Q: What does r2SCAN+rVV10 give for a w-Ga0.67Sc0.33N(0001) capacitor (Al(111) electrodes, shorted, V = 0) (8 cation planes thick, ordered alloy with zigzag chains of the rarer cation, fcc Al strained to fit the film, single domain, at the interface that the polarization points away from) (remark: not checked against measurements; an electrode reconstructed; an interface reacted)?
A: The areal density of N(film)–Al(electrode) contacts is 35.2 per nm², the closest N(film)···Al(electrode) contact is 1.79 Å, the average N–Al contact length (N in the film, Al in the electrode) is 1.86 Å, the areal density of Ga(film)–Al(electrode) contacts is 10.6 per nm², the closest Ga(film)···Al(electrode) contact is 2.51 Å and the average Ga–Al contact length (Ga in the film, Al in the electrode) is 2.69 Å.

Q: What does r2SCAN+rVV10 give for a w-AlN(0001) capacitor (Al(111) electrodes, shorted, V = 0) (10 cation planes thick, fcc Al strained to fit the film, abrupt single-domain model, at the interface that the polarization points away from) (remark: not checked against measurements; an electrode reconstructed)?
A: The areal density of N(film)–Al(electrode) contacts is 12.0 per nm², the closest N(film)···Al(electrode) contact is 1.91 Å, the average N–Al contact length (N in the film, Al in the electrode) is 1.93 Å, the number of film–electrode Al–Al contacts per unit area is 1.7 per nm², the closest-contact distance d_min from film-side Al to electrode-side Al is 2.90 Å and the mean interatomic distance for film–electrode Al···Al contacts is 2.90 Å.

Q: What does r2SCAN+rVV10 give for a shorted capacitor of wurtzite GaN (0001) between NiAl(110) electrodes (8 cation planes thick, CsCl-type NiAl strained to fit the film, abrupt single-domain model, at the interface that the polarization points away from) (remark: not checked against measurements)?
A: The areal density of N(film)–Al(electrode) contacts is 9.1 per nm², the closest N(film)···Al(electrode) contact is 1.93 Å, the average N–Al contact length (N in the film, Al in the electrode) is 1.98 Å, the areal density of N(film)–Ni(electrode) contacts is 2.3 per nm², the closest N(film)···Ni(electrode) contact is 2.14 Å and the average N–Ni contact length (N in the film, Ni in the electrode) is 2.14 Å.